First-principles data

| compound | case | functional | remark | result |
|---|---|---|---|---|
| amorphous ternary oxide containing gallium and zinc in a mole ratio of 1 to 2 | mean spectrum of 8 random O atoms, defect-free, quenched sample 7, 1 eV broadening, energy scale calibrated to ZnO's measured peak | r2SCAN with a full core hole | such values missed their lab check; a learned potential made the glass | onset of the O K-edge absorption (where the cross-section reaches 0.25 Mb) 532.40 eV; centroid of the O K-edge absorption (over 528 to 548 eV) 538.69 eV; peak energy of the O K-edge absorption (the only peak) 534.9 eV |
| a-InGaZnO (In:Ga:Zn = 1:4:1) | O atom (neighbours Ga at 1.88 Å (which has 5 O), Zn at 1.95 Å (4 O), Zn at 2.00 Å (4 O), In at 2.42 Å (6 O)), defect-free, quenched sample 3, 1 eV broadening, energy scale calibrated to ZnO's measured peak | r2SCAN with a full core hole | such values missed their lab check; a learned potential made the glass | onset of the O K-edge absorption (where the cross-section reaches 0.25 Mb) 532.03 eV; centroid of the O K-edge absorption (over 528 to 548 eV) 538.85 eV; peak energy of the O K-edge absorption (1st of 3 peaks) 534.8 eV; peak energy of the O K-edge absorption (2nd of 3 peaks) 541.6 eV; peak energy of the O K-edge absorption (3rd of 3 peaks) 543.6 eV |
| amorphous ternary oxide containing gallium and zinc in a mole ratio of 1 to 5 | O atom (of a hydroxyl; neighbours Zn at 1.95 Å (which has 4 O), Zn at 2.00 Å (4 O); H at 0.983 Å; 0.98 Å from the defect) at interstitial H (charge +1; as a hydroxyl; nearest metals Zn at 2.4 Å, Zn at 2.6 Å, Zn at 3.1 Å, Ga at 3.1 Å and Zn at 3.1 Å), 1 eV broadening, energy scale calibrated to ZnO's measured peak | LAK with a full core hole on r2SCAN geometries | such values missed their lab check; a learned potential made the glass | onset of the O K-edge absorption (where the cross-section reaches 0.25 Mb) 533.27 eV; centroid of the O K-edge absorption (over 528 to 548 eV) 539.21 eV; peak energy of the O K-edge absorption (1st of 2 peaks) 535.6 eV; peak energy of the O K-edge absorption (2nd of 2 peaks) 538.3 eV |
| amorphous ternary oxide containing gallium and zinc in a mole ratio of 1 to 1 | O atom (neighbours Ga at 1.84 Å (which has 4 O), Ga at 1.86 Å (4 O), Zn at 1.95 Å (4 O)), defect-free, quenched sample 6, 1 eV broadening, energy scale calibrated to ZnO's measured peak | LAK with a full core hole on r2SCAN geometries | such values missed their lab check; a learned potential made the glass | onset of the O K-edge absorption (where the cross-section reaches 0.25 Mb) 532.83 eV; centroid of the O K-edge absorption (over 528 to 548 eV) 538.61 eV; peak energy of the O K-edge absorption (1st of 2 peaks) 537.1 eV; peak energy of the O K-edge absorption (2nd of 2 peaks) 543.8 eV |
| low-density amorphous InGaZnO4 (5.53 g/cm³) | O atom (of a hydroxyl; neighbours In at 2.18 Å (which has 6 O), In at 2.25 Å (6 O); H at 0.967 Å; 0.97 Å from the defect) at interstitial H (charge +1; as a hydroxyl; nearest metals In at 2.7 Å, In at 2.8 Å, In at 3.0 Å, Ga at 3.2 Å and Ga at 3.3 Å), 1 eV broadening, energy scale calibrated to ZnO's measured peak | r2SCAN with a full core hole | such values missed their lab check; a learned potential made the glass; includes a lasting rearrangement of the glass | onset of the O K-edge absorption (where the cross-section reaches 0.25 Mb) 532.73 eV; centroid of the O K-edge absorption (over 528 to 548 eV) 539.07 eV; peak energy of the O K-edge absorption (1st of 2 peaks) 535.0 eV; peak energy of the O K-edge absorption (2nd of 2 peaks) 538.8 eV |
| a-InGaZnO (In:Ga:Zn = 1:3:2) | O atom (neighbours Ga at 1.81 Å (which has 4 O), Zn at 1.95 Å (4 O), In at 2.11 Å (5 O)), defect-free, quenched sample 7, 1 eV broadening, energy scale calibrated to ZnO's measured peak | r2SCAN with half a core hole | such values missed their lab check; a learned potential made the glass | onset of the O K-edge absorption (where the cross-section reaches 0.25 Mb) 531.98 eV; centroid of the O K-edge absorption (over 528 to 548 eV) 538.89 eV; peak energy of the O K-edge absorption (1st of 3 peaks) 533.8 eV; peak energy of the O K-edge absorption (2nd of 3 peaks) 538.3 eV; peak energy of the O K-edge absorption (3rd of 3 peaks) 541.8 eV |
| amorphous ternary oxide containing indium and gallium in a mole ratio of 2 to 1 | O atom (neighbours Ga at 1.91 Å (which has 6 O), In at 2.06 Å (5 O), In at 2.12 Å (6 O)), defect-free, quenched sample 5, 1 eV broadening, energy scale calibrated to ZnO's measured peak | LAK with a full core hole on r2SCAN geometries | such values missed their lab check; a learned potential made the glass | onset of the O K-edge absorption (where the cross-section reaches 0.25 Mb) 531.71 eV; centroid of the O K-edge absorption (over 528 to 548 eV) 538.65 eV; peak energy of the O K-edge absorption (1st of 4 peaks) 535.2 eV; peak energy of the O K-edge absorption (2nd of 4 peaks) 536.8 eV; peak energy of the O K-edge absorption (3rd of 4 peaks) 540.0 eV; peak energy of the O K-edge absorption (4th of 4 peaks) 544.8 eV |
| amorphous In-Zn oxide (In:Zn = 1:2) | O atom (neighbours Zn at 1.97 Å (which has 4 O), Zn at 1.98 Å (4 O), In at 2.10 Å (6 O), In at 2.27 Å (6 O)), defect-free, quenched sample 5, 1 eV broadening, energy scale calibrated to ZnO's measured peak | LAK with a full core hole on r2SCAN geometries | such values missed their lab check; a learned potential made the glass | onset of the O K-edge absorption (where the cross-section reaches 0.25 Mb) 532.02 eV; centroid of the O K-edge absorption (over 528 to 548 eV) 538.41 eV; peak energy of the O K-edge absorption (1st of 4 peaks) 533.5 eV; peak energy of the O K-edge absorption (2nd of 4 peaks) 536.9 eV; peak energy of the O K-edge absorption (3rd of 4 peaks) 538.4 eV; peak energy of the O K-edge absorption (4th of 4 peaks) 542.9 eV |
| a-InGaZnO (In:Ga:Zn = 2:2:1) | O atom (neighbours Ga at 1.79 Å (which has 4 O), In at 2.16 Å (5 O), In at 2.21 Å (5 O)), defect-free, quenched sample 5, 1 eV broadening, energy scale calibrated to ZnO's measured peak | LAK with a full core hole on r2SCAN geometries | such values missed their lab check; a learned potential made the glass | onset of the O K-edge absorption (where the cross-section reaches 0.25 Mb) 531.64 eV; centroid of the O K-edge absorption (over 528 to 548 eV) 538.35 eV; peak energy of the O K-edge absorption (1st of 3 peaks) 533.2 eV; peak energy of the O K-edge absorption (2nd of 3 peaks) 535.8 eV; peak energy of the O K-edge absorption (3rd of 3 peaks) 539.1 eV |
| a-InGaZnO (In:Ga:Zn = 5:1:6) | O atom (neighbours Zn at 1.85 Å (which has 3 O), Ga at 1.85 Å (4 O), Zn at 2.00 Å (4 O), Zn at 2.40 Å (4 O); 3.93 Å from the defect) at an O vacancy (charge +2; the missing O was bonded to 1 In and 3 Zn; nearest metals Zn at 2.2 Å, In at 2.3 Å, Zn at 2.3 Å, Zn at 2.9 Å and Zn at 3.7 Å), 1 eV broadening, energy scale calibrated to ZnO's measured peak | r2SCAN with a full core hole | such values missed their lab check; a learned potential made the glass; includes a lasting rearrangement of the glass | onset of the O K-edge absorption (where the cross-section reaches 0.25 Mb) 532.27 eV; centroid of the O K-edge absorption (over 528 to 548 eV) 538.60 eV; peak energy of the O K-edge absorption (1st of 3 peaks) 534.7 eV; peak energy of the O K-edge absorption (2nd of 3 peaks) 538.0 eV; peak energy of the O K-edge absorption (3rd of 3 peaks) 545.0 eV |
| a-InGaZnO (In:Ga:Zn = 10:1:1) | O atom (of a hydroxyl; neighbours In at 2.01 Å (which has 5 O), In at 2.16 Å (6 O), In at 2.49 Å (5 O); H at 1.043 Å; 1.04 Å from the defect) at interstitial H (charge +1; as a hydroxyl; nearest metals In at 2.5 Å, In at 2.6 Å, In at 2.6 Å, In at 2.7 Å and In at 3.2 Å), 1 eV broadening, energy scale calibrated to ZnO's measured peak | r2SCAN with half a core hole | such values missed their lab check; a learned potential made the glass | onset of the O K-edge absorption (where the cross-section reaches 0.25 Mb) 532.43 eV; centroid of the O K-edge absorption (over 528 to 548 eV) 540.44 eV; peak energy of the O K-edge absorption (1st of 2 peaks) 533.9 eV; peak energy of the O K-edge absorption (2nd of 2 peaks) 542.3 eV |
| amorphous ternary oxide containing indium and zinc in a mole ratio of 2 to 1 | O atom (neighbours In at 2.11 Å (which has 5 O), In at 2.14 Å (5 O), In at 2.16 Å (6 O), Zn at 2.39 Å (5 O)), defect-free, quenched sample 7, 1 eV broadening, energy scale calibrated to ZnO's measured peak | LAK with a full core hole on r2SCAN geometries | such values missed their lab check; a learned potential made the glass | onset of the O K-edge absorption (where the cross-section reaches 0.25 Mb) 531.33 eV; centroid of the O K-edge absorption (over 528 to 548 eV) 538.28 eV; peak energy of the O K-edge absorption (1st of 3 peaks) 533.1 eV; peak energy of the O K-edge absorption (2nd of 3 peaks) 537.2 eV; peak energy of the O K-edge absorption (3rd of 3 peaks) 539.9 eV |
| amorphous ternary oxide containing indium and gallium in a mole ratio of 1 to 5 | O atom (neighbours Ga at 1.89 Å (which has 4 O), Ga at 1.89 Å (4 O), Ga at 1.91 Å (5 O)), defect-free, quenched sample 1, 1 eV broadening, energy scale calibrated to ZnO's measured peak | r2SCAN with half a core hole | such values missed their lab check; a learned potential made the glass | onset of the O K-edge absorption (where the cross-section reaches 0.25 Mb) 533.17 eV; centroid of the O K-edge absorption (over 528 to 548 eV) 539.40 eV; peak energy of the O K-edge absorption (1st of 4 peaks) 535.1 eV; peak energy of the O K-edge absorption (2nd of 4 peaks) 536.6 eV; peak energy of the O K-edge absorption (3rd of 4 peaks) 538.9 eV; peak energy of the O K-edge absorption (4th of 4 peaks) 544.3 eV |
| a-InGaZnO (In:Ga:Zn = 5:1:3) | O atom (of a hydroxyl; neighbours In at 2.12 Å (which has 5 O), In at 2.25 Å (6 O), In at 2.44 Å (6 O); H at 1.042 Å; 1.04 Å from the defect) at interstitial H (charge +1; as a hydroxyl; nearest metals In at 2.6 Å, In at 2.6 Å, In at 2.7 Å, In at 2.7 Å and In at 2.8 Å), 1 eV broadening, energy scale calibrated to ZnO's measured peak | r2SCAN with a full core hole | such values missed their lab check; a learned potential made the glass | onset of the O K-edge absorption (where the cross-section reaches 0.25 Mb) 532.39 eV; centroid of the O K-edge absorption (over 528 to 548 eV) 539.65 eV; peak energy of the O K-edge absorption (1st of 4 peaks) 533.5 eV; peak energy of the O K-edge absorption (2nd of 4 peaks) 537.8 eV; peak energy of the O K-edge absorption (3rd of 4 peaks) 540.5 eV; peak energy of the O K-edge absorption (4th of 4 peaks) 545.6 eV |
| amorphous ternary oxide containing gallium and zinc in a mole ratio of 2 to 1 | O atom (neighbours Ga at 1.86 Å (which has 4 O), Ga at 1.86 Å (4 O), Ga at 2.04 Å (5 O)), defect-free, quenched sample 7, 1 eV broadening, energy scale calibrated to ZnO's measured peak | LAK with a full core hole on r2SCAN geometries | such values missed their lab check; a learned potential made the glass | onset of the O K-edge absorption (where the cross-section reaches 0.25 Mb) 532.53 eV; centroid of the O K-edge absorption (over 528 to 548 eV) 538.60 eV; peak energy of the O K-edge absorption (the only peak) 534.9 eV |
| a-InGaZnO (In:Ga:Zn = 2:3:1) | O atom (of a hydroxyl; neighbours In at 2.14 Å (which has 5 O), In at 2.37 Å (6 O), In at 2.43 Å (5 O); H at 0.986 Å; 0.99 Å from the defect) at interstitial H (charge +1; as a hydroxyl; nearest metals In at 2.5 Å, In at 2.6 Å, In at 2.8 Å, In at 2.9 Å and Ga at 3.1 Å), 1 eV broadening, energy scale calibrated to ZnO's measured peak | r2SCAN with a full core hole | such values missed their lab check; a learned potential made the glass | onset of the O K-edge absorption (where the cross-section reaches 0.25 Mb) 533.20 eV; centroid of the O K-edge absorption (over 528 to 548 eV) 538.88 eV; peak energy of the O K-edge absorption (1st of 3 peaks) 534.7 eV; peak energy of the O K-edge absorption (2nd of 3 peaks) 537.1 eV; peak energy of the O K-edge absorption (3rd of 3 peaks) 540.6 eV |
| amorphous ternary oxide containing indium and gallium in a mole ratio of 1 to 2 | O atom (neighbours Ga at 1.90 Å (which has 5 O), In at 2.04 Å (6 O), In at 2.07 Å (5 O); 3.62 Å from the defect) at an O vacancy (charge 0; the missing O was bonded to 1 In and 2 Ga; nearest metals Ga at 1.4 Å, Ga at 2.0 Å, In at 2.1 Å, Ga at 3.4 Å and Ga at 3.4 Å), 1 eV broadening, energy scale calibrated to ZnO's measured peak | r2SCAN with half a core hole | such values missed their lab check; a learned potential made the glass | onset of the O K-edge absorption (where the cross-section reaches 0.25 Mb) 531.29 eV; centroid of the O K-edge absorption (over 528 to 548 eV) 539.15 eV; peak energy of the O K-edge absorption (1st of 2 peaks) 532.4 eV; peak energy of the O K-edge absorption (2nd of 2 peaks) 538.3 eV |
| amorphous ternary oxide containing indium and zinc in a mole ratio of 1 to 3 | O atom (neighbours Zn at 1.91 Å (which has 4 O), Zn at 1.92 Å (4 O), In at 2.09 Å (6 O)), defect-free, quenched sample 6, 1 eV broadening, energy scale calibrated to ZnO's measured peak | r2SCAN with half a core hole | such values missed their lab check; a learned potential made the glass | onset of the O K-edge absorption (where the cross-section reaches 0.25 Mb) 531.56 eV; centroid of the O K-edge absorption (over 528 to 548 eV) 538.38 eV; peak energy of the O K-edge absorption (1st of 2 peaks) 534.0 eV; peak energy of the O K-edge absorption (2nd of 2 peaks) 536.3 eV |
| amorphous ternary oxide containing indium and zinc in a mole ratio of 1 to 5 | O atom (of those within 4 Å) whose 1s level changes most at an O vacancy (charge +2) | r2SCAN with a full core hole | such values missed their lab check; a learned potential made the glass; some sites aren't minima in HSE06; some sites include a lasting rearrangement of the glass | onset of the O K-edge absorption (where the cross-section reaches 0.25 Mb, with 1 eV broadening, calibrated to ZnO's measured peak, mean over the 9 sites where it's bonded to 4 Zn) 531.95 eV; centroid of the O K-edge absorption (over 528 to 548 eV, with 1 eV broadening, calibrated to ZnO's measured peak, mean over 25 sites) 538.50 eV; centroid of the O K-edge absorption (over 528 to 548 eV, with 1 eV broadening, calibrated to ZnO's measured peak, lowest of 25 sites) 538.11 eV; centroid of the O K-edge absorption (over 528 to 548 eV, with 1 eV broadening, calibrated to ZnO's measured peak, highest of 25 sites) 538.95 eV; scatter (1σ) of the centroid of the O K-edge absorption (over 25 sites) 0.22 eV; centroid of the O K-edge absorption (over 528 to 548 eV, with 1 eV broadening, calibrated to ZnO's measured peak, mean over the 3 sites where it's bonded to 2 In and 2 Zn) 538.31 eV |
| a-InGaZnO (In:Ga:Zn = 3:1:2) | O atom (neighbours Ga at 1.94 Å (which has 4 O), In at 2.22 Å (5 O), In at 2.22 Å (5 O), In at 2.30 Å (6 O); 1.67 Å from the defect) at an O vacancy (charge +2; the missing O was bonded to 2 In, 1 Ga and 1 Zn; nearest metals In at 2.0 Å, Ga at 2.1 Å, In at 2.6 Å, Zn at 2.8 Å and Zn at 3.2 Å), 1 eV broadening, energy scale calibrated to ZnO's measured peak | r2SCAN with half a core hole | such values missed their lab check; a learned potential made the glass; includes a lasting rearrangement of the glass | onset of the O K-edge absorption (where the cross-section reaches 0.25 Mb) 531.90 eV; centroid of the O K-edge absorption (over 528 to 548 eV) 538.17 eV; peak energy of the O K-edge absorption (1st of 3 peaks) 534.4 eV; peak energy of the O K-edge absorption (2nd of 3 peaks) 537.0 eV; peak energy of the O K-edge absorption (3rd of 3 peaks) 539.4 eV |
| amorphous ternary oxide containing indium and zinc in a mole ratio of 5 to 1 | O atom (neighbours In at 2.07 Å (which has 5 O), In at 2.10 Å (6 O), In at 2.17 Å (6 O), In at 2.38 Å (6 O)), defect-free, quenched sample 4, 1 eV broadening, energy scale calibrated to ZnO's measured peak | LAK with a full core hole on r2SCAN geometries | such values missed their lab check; a learned potential made the glass | onset of the O K-edge absorption (where the cross-section reaches 0.25 Mb) 531.58 eV; centroid of the O K-edge absorption (over 528 to 548 eV) 538.48 eV; peak energy of the O K-edge absorption (1st of 3 peaks) 533.2 eV; peak energy of the O K-edge absorption (2nd of 3 peaks) 535.7 eV; peak energy of the O K-edge absorption (3rd of 3 peaks) 539.5 eV |
| a-InGaZnO (In:Ga:Zn = 1:3:6) | O atom (neighbours Ga at 1.93 Å (which has 4 O), Zn at 1.97 Å (4 O), Zn at 1.99 Å (3 O), In at 2.16 Å (5 O); 2.54 Å from the defect) at an O vacancy (charge +2; the missing O was bonded to 1 Ga and 3 Zn; nearest metals Zn at 2.0 Å, Zn at 2.5 Å, Zn at 2.8 Å, Zn at 2.8 Å and Ga at 3.0 Å), 1 eV broadening, energy scale calibrated to ZnO's measured peak | LAK with a full core hole on r2SCAN geometries | such values missed their lab check; a learned potential made the glass; includes a lasting rearrangement of the glass | onset of the O K-edge absorption (where the cross-section reaches 0.25 Mb) 532.59 eV; centroid of the O K-edge absorption (over 528 to 548 eV) 538.54 eV; peak energy of the O K-edge absorption (1st of 3 peaks) 534.1 eV; peak energy of the O K-edge absorption (2nd of 3 peaks) 537.9 eV; peak energy of the O K-edge absorption (3rd of 3 peaks) 544.7 eV |
| a-InGaZnO (In:Ga:Zn = 3:2:1) | random O atom, defect-free | r2SCAN with half a core hole | such values missed their lab check; a learned potential made the glass | onset of the O K-edge absorption (where the cross-section reaches 0.25 Mb, with 1 eV broadening, calibrated to ZnO's measured peak, mean over 64 sites) 531.88 eV; onset of the O K-edge absorption (where the cross-section reaches 0.25 Mb, with 1 eV broadening, calibrated to ZnO's measured peak, lowest of 64 sites) 530.58 eV; onset of the O K-edge absorption (where the cross-section reaches 0.25 Mb, with 1 eV broadening, calibrated to ZnO's measured peak, highest of 64 sites) 532.86 eV; scatter (1σ) of the onset of the O K-edge absorption (over 64 sites) 0.52 eV; onset of the O K-edge absorption (where the cross-section reaches 0.25 Mb, with 1 eV broadening, calibrated to ZnO's measured peak, mean over the 16 sites where it's bonded to 2 In and 1 Ga) 531.78 eV; onset of the O K-edge absorption (where the cross-section reaches 0.25 Mb, with 1 eV broadening, calibrated to ZnO's measured peak, mean over the 6 sites where it's bonded to 2 In and 2 Ga) 532.24 eV |
| a-InGaZnO (In:Ga:Zn = 1:2:1) | O atom (neighbours Ga at 1.86 Å (which has 4 O), Ga at 1.86 Å (5 O), In at 2.25 Å (6 O)), defect-free, quenched sample 7, 1 eV broadening, energy scale calibrated to ZnO's measured peak | r2SCAN with a full core hole | such values missed their lab check; a learned potential made the glass | onset of the O K-edge absorption (where the cross-section reaches 0.25 Mb) 532.32 eV; centroid of the O K-edge absorption (over 528 to 548 eV) 538.64 eV; peak energy of the O K-edge absorption (1st of 2 peaks) 533.7 eV; peak energy of the O K-edge absorption (2nd of 2 peaks) 537.4 eV |